Crystal, System, Method, Remark, "Core-level Co 2p3/2 binding energy (from the Fermi level, calibrated to one measured line) [eV]"
clean Si-Co-Si trilayer-terminated CoSi2(111), "surface Co atom (bonded to 7 Si, and to Se of the adsorbate; 0.5 Å below the adsorbate-free surface's top heavy atom) beside reacted H2Se (split into HSe (on Co and Si) and H (on Co)), 0.91 nm⁻² coverage", r2SCAN ΔSCF on r2SCAN+rVV10 geometries, "its lab check passed, but had no case like this; its calibration, in a metal, may not carry over; other products may be lower", 778.34
clean Co(0001) surface, "surface Co atom (bonded to 9 Co, and to C and O of the adsorbate; 0.1 Å above the adsorbate-free surface's top heavy atom) beside intact adsorbed MeCHO, 1.19 nm⁻² coverage", PBEsol ΔSCF on r2SCAN+rVV10 geometries, "its calibration, in a metal, may not carry over; about the mean of a spin-split line", 778.32
clean Ir(111) surface, "Co atom (in C6H5CoO; bonded to 6 C, and to 3 Ir of the surface) of the adsorbed product of the step CoCp(CO)2 → Co(C5H5)(CO)* + CO*, 0.98 nm⁻² coverage", r2SCAN ΔSCF on r2SCAN+rVV10 geometries, "its lab check passed, but had no case like this; its calibration, in a metal, may not carry over; the product may have lower forms; less sure for a transition metal in a compound", 778.69